formula & symmetry & system & method & remark & result \\
\hline
Mn$_4$MoC$_2$ & No. 63 & - & r²SCAN+DMFT at 600 K with a fixed double counting, paramagnetic & - & gap in the paramagnetic DMFT spectral function 0.0 eV; equal-time local moment from DMFT 3.8 μB; long-time μ$_{loc}$ (DMFT) 3.66 μB \\
CsCuFe2Se3S & Imm2 & - & HSE & - & calculated energy band gap 1.29 eV \\
AlZn$_3$Sb$_3$ & No. 5 & spin-unpolarized & r²SCAN+rVV10 & - & average volume per atom 25.4 Å³/atom \\
Dy$_3$SbO$_3$ & No. 12 & - & r²SCANh & - & E$_f$ -3.18 eV per atom \\
VPbCsSe$_4$ & No. 62 & - & r²SCAN+rVV10 & - & magnetization M 0.00 Bohr magnetons per atom \\
RuMnTiZr$_3$O & No. 216 & - & r²SCAN & - & E$_f$ -1.11 eV per atom \\
AuP$_2$ & No. 15 & - & r²SCAN+rVV10 & - & E$_f$ -0.07 eV per atom \\
Li$_3$Be$_2$PO$_4$F$_4$ & No. 82 & - & r²SCAN & - & B$_0$ 58 GPa \\
tetragonal spinel V$_2$MnO$_4$ & No. 88 & - & r²SCAN+U & - & E$_f$ -2.42 eV per atom \\
tetragonal palladium difluoride & - & - & HSE & - & calculated energy band gap 3.23 eV \\
VGd$_2$O$_5$ & No. 62 & - & r²SCAN+U & - & max. atomic moment 6.87 μB; saturation magnetic polarisation J$_s$ 0.00 T; energy change from FM to the most stable non-FM ordering -2 meV per magnetic atom \\
MnZrLuB$_6$ & No. 51 & - & r²SCAN & - & E$_f$ -0.77 eV per atom \\
LiCeO2 & P4/mmm & - & r²SCAN & - & max. atomic moment 0.76 μB; saturation magnetic polarisation J$_s$ 0.00 T; magnitude of the spin polarization at the Fermi level 0.00 %; energy change from FM to the most stable non-FM ordering -5 meV per magnetic atom \\
zinc-blende indium monophosphide & - & - & r²SCAN+rVV10 & - & magnetization M 0.00 Bohr magnetons per atom \\
Zr3O & Cmmm & - & r²SCAN & - & magnetization M 0.00 Bohr magnetons per atom \\
AgPtAuO2 & P2/m & - & r²SCAN & the magnetic order is undecided & magnetization M 0.03 Bohr magnetons per atom \\
Cu$_2$GeSb$_2$S$_6$(10$\bar{1}$) slab & No. 8 & - & r²SCAN+rVV10 & perhaps lowered by a distortion & surface energy σ 0.41 J/m2 \\
Be$_2$Cd$_3$O$_5$ & No. 36 & - & r²SCAN & - & average volume per atom 11.4 Å³/atom \\
InSn2Te & P-3m1 & start: HSE06 & G0W0@HSE06 with spin-orbit coupling & - & energy margin of the class assignment at the G0W0 level 0.00 eV; E$_{inv}$ (G0W0, negative for inverted bands) -0.08 eV \\
Zr9CoPd9Pb8Bi & Imm2 & - & GGA-PBEsol & - & magnetization M 0.00 Bohr magnetons per atom \\
beta-palladium monohydride & - & type: zinc blende & the RPA on a second structure type (on r²SCAN's orbitals) & - & RPA total energy of the zinc blende (B3) polymorph relative to this phase -13 meV per atom; absolute RPA energy difference from the zinc-blende structure 13 meV per atom \\
Cr$_2$PdRb$_2$Te$_4$ & No. 69 & transition: Néel & HSE06 fit to orders & - & MFA antiferromagnetic ordering temperature T_N by total-energy mapping with the HSE06 hybrid functional 227 K; HSE06 Weiss constant from a fit to ordered spin states -270 K; magnon band width W$_{mag}$ (HSE06 fit to spin configurations) 28 meV; spin-wave velocity (HSE06, total-energy mapping) 12.4 km/s \\
BaTe$_2$O$_7$ & No. 74 & - & r²SCAN & - & magnetization M 0.00 Bohr magnetons per atom \\
NbSn$_3$Te$_5$ & No. 1 & - & r²SCAN+rVV10 & - & volumetric mass density 6.55 g/cm3; ΔE vs. competing phases 19 meV per atom; energy of cohesion 3.65 eV per atom; DOS at E$_F$ 0.27 per eV per atom \\